Calculations on BaFePu$_{2}$N$_{4}$ in Cmcm with DFT (r2SCAN) yield an average Bader charge of Ba of 1.37 e, an average Bader charge of Fe of 1.13 e, an average Bader charge of Pu of 1.95 e and an average Bader charge of N of -1.60 e.
With DFT (r2SCAN), we obtain for TiAg3 in P4/nmm an average Bader charge of Ag of -0.16 e.
With DFT (r2SCAN), we obtain for Ba3Ag4In4 in Immm an average Bader charge of Ba of 1.26 e, an average Bader charge of Ag of -0.73 e and an average Bader charge of In of -0.21 e.
With DFT (r2SCAN), we obtain for HfRhIrAl in F$\bar{4}$3m an average Bader charge of Hf of 1.79 e, an average Bader charge of Rh of -1.32 e, an average Bader charge of Ir of -2.32 e and an average Bader charge of Al of 1.84 e.
With r²SCAN+rVV10, we obtain for UTe2Br in No. 12 an average Bader charge of U of 1.77 e, an average Bader charge of Te of -0.58 e and an average Bader charge of Br of -0.61 e.
Calculations on CaCo$_{2}$Ga in P6$_{3}$/mmc with DFT (r2SCAN) yield an average Bader charge of Ca of 1.38 e, an average Bader charge of Co of -0.54 e and an average Bader charge of Ga of -0.31 e.
Calculations on Ba$_{3}$O(CO$_{4}$) in I4/mcm with DFT (r2SCAN) yield an average Bader charge of Ba of 1.55 e, an average Bader charge of C of 2.03 e and an average Bader charge of O of -1.34 e.
Calculations on MgIrAl in P$\bar{6}$2m with DFT (r2SCAN) yield an average Bader charge of Mg of 1.61 e, an average Bader charge of Ir of -3.48 e and an average Bader charge of Al of 1.87 e.
With DFT (r2SCAN), we obtain for Mg$_{14}$TiCu in Amm2 an average Bader charge of Mg of 0.62 e, an average Bader charge of Ti of -3.71 e and an average Bader charge of Cu of -3.69 e.
With DFT (r2SCAN), we obtain for CaAu$_{4}$Si$_{2}$ in Cmmm an average Bader charge of Ca of 1.46 e, an average Bader charge of Au of -0.64 e and an average Bader charge of Si of 0.54 e.
With DFT (r2SCAN), we obtain for Sc$_{3}$Ni$_{6}$Ge$_{2}$ in Im$\bar{3}$m an average Bader charge of Sc of 1.46 e, an average Bader charge of Ni of -0.48 e and an average Bader charge of Ge of -0.65 e.
Calculations on Sr2PdRhN2 in Pmmm with DFT (r2SCAN) yield an average Bader charge of Sr of 1.45 e, an average Bader charge of Pd of -0.10 e, an average Bader charge of Rh of -0.18 e and an average Bader charge of N of -1.31 e.
Calculations on Sr$_{3}$Rh$_{4}$Zn$_{4}$ in I$\bar{4}$3m with DFT (r2SCAN) yield an average Bader charge of Sr of 1.35 e, an average Bader charge of Rh of -0.85 e and an average Bader charge of Zn of -0.16 e.
Calculations on Zr$_{6}$PdSb$_{2}$ in P$\bar{6}$2m with DFT (r2SCAN) yield an average Bader charge of Zr of 1.01 e, an average Bader charge of Pd of -2.34 e and an average Bader charge of Sb of -1.86 e.
With DFT (r2SCAN), we obtain for Sr3Pd8Bi in R3m an average Bader charge of Sr of 1.34 e, an average Bader charge of Pd of -0.52 e and an average Bader charge of Bi of 0.16 e.
Calculations on V$_{3}$FeRh$_{2}$ in Cmmm with DFT (r2SCAN) yield an average Bader charge of V of 0.99 e, an average Bader charge of Fe of -0.60 e and an average Bader charge of Rh of -1.19 e.
Calculations on Li$_{2}$PdH$_{5}$ in Cmcm with DFT (r2SCAN) yield an average Bader charge of Li of 0.88 e, an average Bader charge of Pd of 0.07 e and an average Bader charge of H of -0.37 e.
Calculations on Li$_{4}$GeTcO$_{6}$ in C2 with DFT (r2SCAN) yield an average Bader charge of Li of 0.90 e, an average Bader charge of Ge of 2.47 e, an average Bader charge of Tc of 2.05 e and an average Bader charge of O of -1.35 e.
With r²SCAN+rVV10, we obtain for BaSr2MnS4 in Cmcm an average Bader charge of Ba of 1.51 e, an average Bader charge of Sr of 1.51 e, an average Bader charge of Mn of 1.13 e and an average Bader charge of S of -1.42 e.
With r²SCAN+rVV10, we obtain for Sr2PdCuSb2 in P-6m2 an average Bader charge of Sr of 1.43 e, an average Bader charge of Pd of -0.82 e, an average Bader charge of Cu of -0.27 e and an average Bader charge of Sb of -0.88 e.
With r²SCAN+rVV10, we obtain for Sr5Ag2N in Fmmm an average Bader charge of Sr of 1.00 e, an average Bader charge of Ag of -1.49 e and an average Bader charge of N of -2.04 e.
Calculations on monoclinic Li$_{2}$MnO$_{3}$ with r²SCAN+U yield an average Bader charge of Li of 0.90 e, an average Bader charge of Mn of 1.98 e and an average Bader charge of O of -1.26 e.
With DFT (r2SCAN), we obtain for CaPdAgAu in I$\bar{4}$m2 an average Bader charge of Ca of 1.37 e, an average Bader charge of Pd of -0.47 e, an average Bader charge of Ag of -0.17 e and an average Bader charge of Au of -0.73 e.
Calculations on NaAtO$_{2}$F$_{2}$ in Cmcm with DFT (r2SCAN) yield an average Bader charge of Na of 0.91 e, an average Bader charge of At of 2.86 e, an average Bader charge of O of -1.13 e and an average Bader charge of F of -0.75 e.
Calculations on Ba$_{3}$In$_{4}$Al$_{2}$ in C2/m with DFT (r2SCAN) yield an average Bader charge of Ba of 1.27 e, an average Bader charge of In of -1.04 e and an average Bader charge of Al of 0.19 e.
With DFT (r2SCAN), we obtain for MnNi6Zn5 in Cmmm an average Bader charge of Mn of 0.65 e, an average Bader charge of Ni of -0.28 e and an average Bader charge of Zn of 0.21 e.
With r²SCAN+rVV10, we obtain for SrBi$_{2}$Te$_{4}$ in R$\bar{3}$m an average Bader charge of Sr of 1.44 e, an average Bader charge of Bi of 0.83 e and an average Bader charge of Te of -0.78 e.
With r²SCAN+rVV10, we obtain for FrBiCl14 in P1 an average Bader charge of Fr of 0.92 e, an average Bader charge of Bi of 1.72 e and an average Bader charge of Cl of -0.19 e.
With DFT (r2SCAN), we obtain for Na$_{2}$CePuS$_{4}$ in P2/m an average Bader charge of Na of 0.87 e, an average Bader charge of Ce of 1.87 e, an average Bader charge of Pu of 1.83 e and an average Bader charge of S of -1.36 e.
Calculations on VHSe in P2$_{1}$/m with r²SCAN+rVV10 yield an average Bader charge of V of 1.20 e, an average Bader charge of H of -0.55 e and an average Bader charge of Se of -0.65 e.
With r²SCAN+rVV10, we obtain for C$_{8}$H$_{18}$Cl$_{4}$Si$_{2}$ in P$\bar{1}$ an average Bader charge of Si of 2.16 e, an average Bader charge of C of -0.19 e, an average Bader charge of H of 0.02 e and an average Bader charge of Cl of -0.77 e.
Calculations on CaPdPtGa5 in Imm2 with DFT (r2SCAN) yield an average Bader charge of Ca of 1.44 e, an average Bader charge of Pd of -1.05 e, an average Bader charge of Pt of -1.47 e and an average Bader charge of Ga of 0.22 e.